Boltzmann transport in two models of scattering (r²SCAN's bands fitted to HSE06's, with spin-orbit coupling) predicts that orthorhombic Ba2PtB10 (Pbam) (temperature: 300, bands: hse06, doping: 20) has a two-signed Seebeck coefficient S (T = 300 K) of 0.0 μV K⁻¹.